compound  space group  system  theory  volume [Å³/atom]
AsSBr  #2  under 6 GPa  rVV10  22
Ga4InAl2N7  R3m  -  r2SCAN  10